DFT results

LiNbO3 (space group R3c, No. 161), LiNbO3-type phase, compressed in the [2-1-10] direction under uniaxial stress conditions
functional: DFT (r2SCAN)
interatomic distance of the most elongated Nb-O neighbor pair at 0% strain in compression: 2.135 Å
interatomic distance of the most elongated Nb-O neighbor pair at 0.8% strain in compression: 2.151 Å
interatomic distance of the most elongated Nb-O neighbor pair at 2% strain in compression: 2.175 Å
interatomic distance of the most elongated Nb-O neighbor pair at 4% strain in compression: 2.211 Å
interatomic distance of the most elongated Nb-O neighbor pair at 6% strain in compression: 2.248 Å
interatomic distance of the most elongated Nb-O neighbor pair at 8% strain in compression: 2.288 Å